Task: estimate the r2SCAN on r2SCAN+rVV10 geometries result for a Si atom (bonded to 3 H and Si, and to O of the surface) of intact adsorbed Si2H6 on hydroxylated w-ZnO(0001) with a bridging OH coverage of 5.6 nm⁻² (coverage 0.92 per nm²) (remark: the slab has an unscreened polarization field; at best metastable, as a reacted form is lower; a bond of the surface opens).
Answer: Bader charge of Si (ground state) 2.56 e, Bader charge of Si (with the core hole, counting its charge) 1.49 e and adsorbate's gain of Bader electrons with the core hole (which overstates the charge transfer) 0.40

Q: What does DFT-r2SCAN give for a Si–O defect pair (SiAl–OAs) in cubic AlAs (charge 0, atom: Si with 3 As at 2.44 Å, part of the defect)?
A: The Bader charge of Si (ground state) is 0.64 e.

Q: What does r2SCAN on r2SCAN+rVV10 geometries give for a Si atom (bonded to 4 Cl, and to O of the surface) of intact adsorbed SiCl4 on hydroxylated (001) surface of monoclinic HfO₂ with 7.6 bridging OH groups per nm² (coverage 0.95 per nm²)?
A: The Bader charge of Si (ground state) is 2.93 e, the Bader charge of Si (with the core hole, counting its charge) is 2.39 e and the adsorbate's gain of Bader electrons with the core hole (which overstates the charge transfer) is 0.31.

Task: estimate the r2SCAN on r2SCAN+rVV10 geometries result for a Si atom (in Cl5Si2; bonded to 2 Cl and Si, and to O of the surface) of the adsorbed product of the step O-H* + Si2Cl6 → O-Si(SiCl3)Cl2* + HCl (SiCl3 = trichlorosilyl) on (111) face of TiN with a full O adlayer, one-third H-capped, occupying the positions of the missing next N layer (coverage 1.08 per nm²) (remark: an idealized termination; the product may have lower forms).
Answer: Bader charge of Si (ground state) 2.42 e, Bader charge of Si (with the core hole, counting its charge) 1.63 e and adsorbate's gain of Bader electrons with the core hole (which overstates the charge transfer) 0.72

Q: What does DFT-r2SCAN give for a Si–N defect pair (SiHf–NO) in zircon-type HfSiO₄ (charge -1)?
A: The Bader charge of Si (one atom 4.7 Å from the defect's centre) is 3.17 e.

Q: What does r2SCAN on r2SCAN+rVV10 geometries give for a surface Si atom (bonded to 3 N, and to O of the adsorbate; 1.8 Å below the adsorbate-free surface's top heavy atom) beside the adsorbed product of the step NH2* + HCOOH → O2CH* + NH3 on (101̄0)-oriented β-Si₃N₄ with surface concentrations of 4.5 × 10¹⁴ NH₂/cm² and 4.5 × 10¹⁴ NH/cm² (coverage 0.76 per nm²) (remark: the product may have lower forms)?
A: The Bader charge of Si (ground state) is 3.11 e and the Bader charge of Si (with the core hole, counting its charge) is 3.13 e.

Task: estimate the r2SCAN on r2SCAN+rVV10 geometries result for a surface Si atom (bonded to 3 Si, and to N of the adsorbate; 0.2 Å below the adsorbate-free surface's top heavy atom) beside reacted Ta(NtBu)(NEt2)3 (split into C12H29N3Ta (on Si) and C4H10N (on Si)) on bare Si(100), with buckled dimers (p(2×2)) (coverage 0.42 per nm²) (remark: other products may be lower).
Answer: Bader charge of Si (ground state) 0.91 e and Bader charge of Si (with the core hole, counting its charge) -0.19 e

Q: What does r2SCAN on r2SCAN+rVV10 geometries give for a surface Si atom (bonded to Si and Ge, and to O of the adsorbate; 0.7 Å below the adsorbate-free surface's top heavy atom) beside adsorbed atomic O on pristine Si₀.₅Ge₀.₅(100) with buckled dimers in a p(2×2) arrangement (coverage 0.82 per nm²) (remark: one random arrangement of the alloy; a bond of the surface opens)?
A: The Bader charge of Si (ground state) is 0.77 e.

Q: What does DFT-r2SCAN give for C on Si's site next to Sc on Si's site in 4H-SiC (space group P63mc) (4H polytype, charge -1, on the Si site with 4 C at 1.88 to 1.89 Å)?
A: The Bader charge of Si (mean over 2 atoms 4.1 Å from the defect's centre) is 2.75 e and the Bader charge of Si (one atom 4.5 Å from the defect's centre) is 2.72 e.

Q: What does DFT-r2SCAN give for Si substituting for Mo at the (110) stacking fault in molybdenum silicide MoSi₂ (space group I4/mmm) (with a shift of 1/4[1-11])?
A: The Bader charge of Si (far from the fault) is -0.02 e and the relaxation volume (far from the fault) is 3.2 Å³.

Task: estimate the r2SCAN on r2SCAN+rVV10 geometries result for a Si atom (in C4H13N2Si; bonded to H and 2 N, and to N of the surface) of reacted SiH(NMe2)3 (split into C4H13N2Si (on Ga and N) and C2H6N (on Ga)) on bare GaN(10-10) (coverage 1.01 per nm²) (remark: other products may be lower).
Answer: Bader charge of Si (ground state) 2.92 e, Bader charge of Si (with the core hole, counting its charge) 2.58 e and adsorbate's gain of Bader electrons with the core hole (which overstates the charge transfer) 0.42

Task: estimate the r2SCAN on r2SCAN+rVV10 geometries result for a surface Si atom (bonded to O and 2 C, and to O of the adsorbate; 1.4 Å below the adsorbate-free surface's top heavy atom) beside reacted SOCl2 (turned into CH3Cl2OS (with CH3 from the slab, on Si)) on TMS-functionalized α-cristobalite SiO₂(101) with 2.4 O-TMS and 2.4 OH per nm² (coverage 0.61 per nm²) (remark: one of several forms of this termination; other products may be lower).
Answer: Bader charge of Si (ground state) 3.00 e and Bader charge of Si (with the core hole, counting its charge) 2.54 e

Task: estimate the r2SCAN on r2SCAN+rVV10 geometries result for a surface Si atom (bonded to 3 Co and 2 Si, and to I and Hf of the adsorbate; level with the adsorbate-free surface's top heavy atom; one of 2 alike) beside intact adsorbed HfI4 on adsorbate-free (111) surface of CoSi₂ with Si/Co/Si as its top three atomic layers (coverage 0.91 per nm²) (remark: at best metastable, as a reacted form is lower).
Answer: Bader charge of Si (ground state) 0.51 e and Bader charge of Si (with the core hole, counting its charge) -0.44 e

Q: What does DFT-r2SCAN give for a Si–Hf defect pair (SiAl–HfAl) in rhombohedral LaAlO₃ (charge +2, atom: Si with 6 O at 1.78 to 1.82 Å, part of the defect)?
A: The Bader charge of Si (ground state) is 3.23 e.

Task: estimate the r2SCAN on r2SCAN+rVV10 geometries result for a Si atom (in ClH2Si; bonded to 2 H and Cl, and to 4 Cu of the surface) of the adsorbed product of the step SiH2Cl2 → SiH2Cl* + Cl* on Cu(100) (clean surface) (coverage 0.99 per nm²) (remark: the product may have lower forms).
Answer: Bader charge of Si (ground state) 1.70 e, Bader charge of Si (with the core hole, counting its charge) 0.74 e and adsorbate's gain of Bader electrons with the core hole (which overstates the charge transfer) 1.08

Task: estimate the r2SCAN on r2SCAN+rVV10 geometries result for a Si atom (in SiH4, which has no bond to the surface; bonded to 4 H) of reacted Si2H6 (split into H3OSi (with OH from the slab, on Ge) and H4Si (with no bond to the surface)) on Ge(100)-(2×1) with every dimer capped by one OH and one H, the OH groups aligned on one side of the row (coverage 0.78 per nm²) (remark: other products may be lower).
Answer: Bader charge of Si (ground state) 2.59 e, Bader charge of Si (with the core hole, counting its charge) 1.68 e and adsorbate's gain of Bader electrons with the core hole (which overstates the charge transfer) 0.20